Formula	Functional	Remark	Result
Cl diffusion along the Σ13 (510)[001] symmetric tilt grain boundary in fcc Cu	DFT-r2SCAN	this method missed its lab check	total activation energy for diffusion along [001] 1.01 eV; total activation energy for diffusion along [1-50] 2.26 eV; change in diffusion activation energy from bulk to boundary (direction of lowest activation energy) -0.43 eV; lowest grain-boundary diffusion activation energy relative to bulk, including the segregation energy -2.13 eV
intragranular diffusion of Pt in bulk Ru	DFT-r2SCAN	this method missed its lab check	activation energy of diffusion, Ea, with any defect formation energy included 5.03 eV